Na3GaP2 (Ibam, orthorhombic)
functional: r2SCAN
magnetization M: 0.00 μB per atom

CH3NH3F (R3m, rhombohedral)
functional: r²SCAN+rVV10
magnetization M: 0.00 μB per atom

Hf4CN3 (Cmmm, orthorhombic)
functional: r2SCAN
magnetization M: 0.00 μB per atom

LiCa2LuSe4 (Cmmm, orthorhombic)
functional: r²SCAN+rVV10
magnetization M: 0.00 μB per atom